Computed values

Formula  Space group  Functional  Remark  E_form [eV/atom]
Cd3Se5Sn3Te  P3m1  LDA  doubtful: it includes the strain energy of another functional's geometry  -0.4